{"compound": "orthorhombic ordered Hf₀.₇₅Ti₀.₂₅N", "space_group": "Cmmm", "method": "PW91", "D(E) averaged from about 0.2 eV below to about 0.2 eV above EF [states/eV per atom]": 0.377}
{"compound": "monoclinic ordered Hf₀.₅Ti₀.₅Si", "space_group": "P2₁/m", "system": "+1.6% (001) biaxial strain", "method": "PBE", "D(E) averaged from about 0.2 eV below to about 0.2 eV above EF [states/eV per atom]": 0.275}